compound	symmetry	method	remark	result
Y₂PdGa₂	No. 127	DFT (r2SCAN)	elastically unstable	elastic tensor component C11 79.9 GPa; elastic tensor component C12 120 GPa; elastic tensor component C13 61.6 GPa; elastic tensor component C33 143 GPa; elastic tensor component C44 59.7 GPa; elastic tensor component C66 53.5 GPa
YPtCuAl2	I4mm	DFT (r2SCAN)	-	elastic tensor component C11 135 GPa; elastic tensor component C12 107 GPa; elastic tensor component C13 104 GPa; elastic tensor component C33 158 GPa; elastic tensor component C44 52.3 GPa; elastic tensor component C66 45.9 GPa
YSbO₄	No. 88	DFT (r2SCAN)	-	elastic tensor component C16 44.7 GPa
La₂RhIrGe₄	No. 38	DFT (r2SCAN)	-	elastic tensor component C11 173 GPa; elastic tensor component C12 67.3 GPa; elastic tensor component C13 95.4 GPa; elastic tensor component C22 162 GPa; elastic tensor component C23 73.8 GPa; elastic tensor component C33 192 GPa
BiO(NO3)	Aem2	r2SCAN+rVV10	-	elastic tensor component C44 15.2 GPa; elastic tensor component C55 25.0 GPa; elastic tensor component C66 25.7 GPa
C₁₄H₂₂Cl₄N₄	No. 2	r2SCAN+rVV10	-	elastic tensor component C44 6.1 GPa; elastic tensor component C55 9.3 GPa; elastic tensor component C66 7.4 GPa; elastic tensor component C14 -1.4 GPa; elastic tensor component C15 6.2 GPa; elastic tensor component C16 0.5 GPa
Ti₃Co₄Ge₂Si₂	No. 71	DFT (r2SCAN)	-	elastic tensor component C44 98.8 GPa; elastic tensor component C55 96.1 GPa; elastic tensor component C66 126 GPa
CsTeSe3	P21/c	r2SCAN+rVV10	-	elastic tensor component C44 15.0 GPa; elastic tensor component C55 9.8 GPa; elastic tensor component C66 7.2 GPa; elastic tensor component C15 5.2 GPa; elastic tensor component C25 0.0 GPa; elastic tensor component C35 -0.6 GPa
Li4Al3Ge3O12I	P-43n	DFT (r2SCAN)	-	elastic tensor component C11 83.6 GPa; elastic tensor component C12 44.0 GPa; elastic tensor component C44 40.2 GPa
CuRh(SO₄)₂	No. 12	DFT (r2SCAN)	-	elastic tensor component C46 13.7 GPa
LaPtSn₂	No. 11	DFT (r2SCAN)	-	elastic tensor component C11 113 GPa; elastic tensor component C12 52.1 GPa; elastic tensor component C13 71.2 GPa; elastic tensor component C22 134 GPa; elastic tensor component C23 82.0 GPa; elastic tensor component C33 144 GPa
Sc3OsC4	Immm	DFT (r2SCAN)	-	elastic tensor component C44 148 GPa; elastic tensor component C55 126 GPa; elastic tensor component C66 139 GPa
Ag₂O(SO₄)	No. 12	DFT (r2SCAN)	-	elastic tensor component C46 8.3 GPa
V₃Sb₂S₆	No. 193	DFT (r2SCAN)	-	elastic tensor component C11 113 GPa; elastic tensor component C12 20.2 GPa; elastic tensor component C13 15.5 GPa; elastic tensor component C33 166 GPa; elastic tensor component C44 10.8 GPa
C₃₀H₃₂N₂O₂S₂Si₂	No. 2	r2SCAN+rVV10	-	elastic tensor component C11 17.6 GPa; elastic tensor component C12 9.2 GPa; elastic tensor component C13 11.3 GPa; elastic tensor component C22 21.6 GPa; elastic tensor component C23 6.6 GPa; elastic tensor component C33 13.4 GPa
Nb₃Pt₄Al₂	No. 12	DFT (r2SCAN)	-	elastic tensor component C44 69.3 GPa; elastic tensor component C55 108 GPa; elastic tensor component C66 86.4 GPa; elastic tensor component C15 -27.0 GPa; elastic tensor component C25 -10.2 GPa; elastic tensor component C35 18.9 GPa
Sc6NiZn5	Cmmm	DFT (r2SCAN)	-	elastic tensor component C44 68.0 GPa; elastic tensor component C55 69.7 GPa; elastic tensor component C66 28.1 GPa
rock-salt HoBi	-	r2SCAN+rVV10	-	elastic tensor component C11 155 GPa; elastic tensor component C12 16.9 GPa; elastic tensor component C44 26.6 GPa
SrWO₂N	No. 1	DFT (r2SCAN)	-	elastic tensor component C45 2.0 GPa; elastic tensor component C46 1.1 GPa; elastic tensor component C56 11.9 GPa
HgBeTe₂	No. 33	r2SCAN+rVV10	-	elastic tensor component C44 20.5 GPa; elastic tensor component C55 19.8 GPa; elastic tensor component C66 24.0 GPa
Sr2TmReO6	Fm-3m	DFT (r2SCAN)	-	elastic tensor component C11 309 GPa; elastic tensor component C12 92.5 GPa; elastic tensor component C44 51.6 GPa
Y₃Pt₄In₂	No. 12	DFT (r2SCAN)	-	elastic tensor component C46 7.3 GPa
InHfTe2	P-3m1	r2SCAN+rVV10	-	elastic tensor component C11 74.6 GPa; elastic tensor component C12 23.9 GPa; elastic tensor component C13 21.7 GPa; elastic tensor component C33 61.7 GPa; elastic tensor component C44 16.3 GPa; elastic tensor component C14 -4.5 GPa
K₂Cu(SeO₄)₂·6H₂O Tutton's salt	-	DFT (r2SCAN)	-	elastic tensor component C46 -0.3 GPa
Co₄RhS₈	No. 12	DFT (r2SCAN)	-	elastic tensor component C46 -1.3 GPa
CaMg14CoO16	Pmmm	r2SCAN+U	-	elastic tensor component C11 295 GPa; elastic tensor component C12 93.4 GPa; elastic tensor component C13 93.1 GPa; elastic tensor component C22 303 GPa; elastic tensor component C23 98.0 GPa; elastic tensor component C33 298 GPa
TlFeF4	C2/c	r2SCAN+U	-	elastic tensor component C46 -9.6 GPa
SrTa4S8	C2/m	DFT (r2SCAN)	elastically unstable	elastic tensor component C11 149 GPa; elastic tensor component C12 26.9 GPa; elastic tensor component C13 22.3 GPa; elastic tensor component C22 144 GPa; elastic tensor component C23 17.9 GPa; elastic tensor component C33 65.3 GPa
La₂TiS₅	No. 62	DFT (r2SCAN)	-	elastic tensor component C44 56.0 GPa; elastic tensor component C55 35.5 GPa; elastic tensor component C66 56.6 GPa
Mn₃SiO₄F₂	No. 62	r2SCAN+U	-	elastic tensor component C11 169 GPa; elastic tensor component C12 84.1 GPa; elastic tensor component C13 82.1 GPa; elastic tensor component C22 178 GPa; elastic tensor component C23 90.2 GPa; elastic tensor component C33 193 GPa
Ba₂V₃F₁₂	No. 2	r2SCAN+U	-	elastic tensor component C24 -1.2 GPa; elastic tensor component C25 -1.5 GPa; elastic tensor component C26 -3.0 GPa; elastic tensor component C34 -5.2 GPa; elastic tensor component C35 -8.9 GPa; elastic tensor component C36 -0.3 GPa
Cd2CP2O6Cl2·5H2O	P-1	r2SCAN+rVV10	-	elastic tensor component C45 0.4 GPa; elastic tensor component C46 0.3 GPa; elastic tensor component C56 -0.9 GPa